Simulation summary

Crystal & Symmetry & System & Functional & Remark & Result \\
\hline
ferroelectric orthorhombic HfO2 & - & scandium replacing hafnium, charge 0, spin 1/2, about C1 symmetry, nucleus: O with 3 Hf at 2.04 to 2.16 Å, 2.74 Å from the atom with the most spin & PBEsol on HSE06 geometries & a lower, rearranged state exists; the electron may be partly the host's own & ¹⁷O hyperfine coupling (Axx + Ayy + Azz)/3 -3.46 MHz; uniaxial hyperfine constant b of the oxygen-17 nucleus (A∥ = a + 2b) -5.10 MHz; ¹⁷O nuclear quadrupole coupling e²Qq/h 2.01 MHz; N↑ − N↓ in the atom's Voronoi cell 0.031 electrons \\
sapphire (Al2O3) & - & defect pair of gallium replacing aluminum and yttrium replacing aluminum, charge -1, spin 1/2, about C1 symmetry, nucleus: O with 3 Al at 1.82 to 2.01 Å, 2.27 Å from the atom with the most spin & PBEsol on HSE06 geometries & this charge is never the stable one & ¹⁷O hyperfine coupling (Axx + Ayy + Azz)/3 -75.6 MHz; uniaxial hyperfine constant b of the oxygen-17 nucleus (A∥ = a + 2b) -8.08 MHz; ¹⁷O nuclear quadrupole coupling e²Qq/h 1.89 MHz; N↑ − N↓ in the atom's Voronoi cell 0.062 electrons \\
alpha-quartz O2Si & P3221 & iridium replacing silicon, charge -2, spin 1/2, about C1 symmetry, nucleus: O with 1 Si at 1.58 Å and 1 Ir at 2.03 Å, 2.03 Å from the atom with the most spin & r2SCAN on HSE06 geometries & in a test radical the isotropic part was over 25% off the all-electron value & ¹⁷O hyperfine coupling (Axx + Ayy + Azz)/3 -2.68 MHz; uniaxial hyperfine constant b of the oxygen-17 nucleus (A∥ = a + 2b) -4.30 MHz \\
alpha-quartz GeO2 & P3121 & F on O's site next to F on O's site, charge +1, spin 1/2, about C1 symmetry, nucleus: O with 3 Ge at 1.82 to 2.08 Å, 2.08 Å from the atom with the most spin & DD-PBE0 on HSE06 geometries & this charge is never the stable one & ¹⁷O hyperfine coupling (Axx + Ayy + Azz)/3 -120 MHz; uniaxial hyperfine constant b of the oxygen-17 nucleus (A∥ = a + 2b) -13.2 MHz; ¹⁷O nuclear quadrupole coupling e²Qq/h 7.50 MHz; N↑ − N↓ in the atom's Voronoi cell 0.090 electrons \\
monoclinic O2Zr & P21/c & rhodium replacing zirconium, charge +2, spin 3/2, about C1 symmetry, nucleus: O with 1 Rh at 2.13 Å and 3 Zr at 2.20 to 2.50 Å, 2.13 Å from the atom with the most spin & r2SCAN on HSE06 geometries & a lower, rearranged state exists; in a test radical the isotropic part was over 25% off the all-electron value & ¹⁷O hyperfine coupling (Axx + Ayy + Azz)/3 -4.51 MHz; uniaxial hyperfine constant b of the oxygen-17 nucleus (A∥ = a + 2b) -2.37 MHz \\
HfO4Zr & Pc & defect pair of aluminum replacing zirconium and a missing oxygen atom, polar orthorhombic phase, Hf and Zr in alternate (001) planes, charge 0, spin 1/2, on the O site with 2 Hf and 2 Zr at a mean 2.19 Å, about C1 symmetry, nucleus: O with 2 Hf at 2.04 to 2.17 Å and 1 Zr at 2.11 Å, 3.5 Å from the atom with the most spin & HSE & - & ¹⁷O hyperfine coupling (Axx + Ayy + Azz)/3 -5.85 MHz; uniaxial hyperfine constant b of the oxygen-17 nucleus (A∥ = a + 2b) -2.08 MHz; ¹⁷O nuclear quadrupole coupling e²Qq/h 1.77 MHz; asymmetry parameter η 0.38; N↑ − N↓ in the atom's Voronoi cell 0.025 electrons; s-projected spin magnetization within the atom's PAW sphere 0.001 electrons \\
periclase (MgO) & - & defect pair of boron replacing magnesium and titanium replacing magnesium, charge 0, spin 3/2, about C1 symmetry, nucleus: O with 5 Mg at 1.96 to 2.05 Å, 4.81 Å from the atom with the most spin & HSE & a state with opposed spins is lower; the ground state is unsure & ¹⁷O hyperfine coupling (Axx + Ayy + Azz)/3 -14.8 MHz; uniaxial hyperfine constant b of the oxygen-17 nucleus (A∥ = a + 2b) -1.66 MHz; ¹⁷O nuclear quadrupole coupling e²Qq/h 1.61 MHz; asymmetry parameter η 0.13; N↑ − N↓ in the atom's Voronoi cell 0.043 electrons; s-projected spin magnetization within the atom's PAW sphere 0.005 electrons \\
beta-Ga2O3 & - & defect pair of iron replacing gallium and tin replacing gallium, charge +1, spin 5/2, on the Ga site with 6 O at a mean 2.00 Å and the Ga site with 6 O at a mean 2.00 Å, about C1 symmetry, nucleus: O with 2 Ga at 1.84 to 1.94 Å and 1 Fe at 1.96 Å, 1.96 Å from the atom with the most spin & DD-PBE0 on HSE06 geometries & - & ¹⁷O hyperfine coupling (Axx + Ayy + Azz)/3 -13.1 MHz; uniaxial hyperfine constant b of the oxygen-17 nucleus (A∥ = a + 2b) -2.54 MHz; ¹⁷O nuclear quadrupole coupling e²Qq/h 4.50 MHz; N↑ − N↓ in the atom's Voronoi cell 0.135 electrons \\